First-principles data

Task: estimate the LAK on r2SCAN geometries result for an O atom (bonded to 1 Ga and 3 Zn at 1.82 to 2.16 Å) in InGaZnO4 in the amorphous phase (sample 5, generated by quenching, no defect introduced) (remark: such values missed their lab check; a learned potential made the glass).
Answer: ¹⁷O quadrupolar coupling constant C_Q -2.19 MHz